Calculated properties

rhombohedral Fr2BaPbF6 (francium barium lead fluoride) [R3, No. 146] by PET-MAD-S 1.6 (machine-learned potential) (remark: doubtful) -> energy of mixing from FrPbF3 and FrBaF3 in the R3c structure 5.065 meV/atom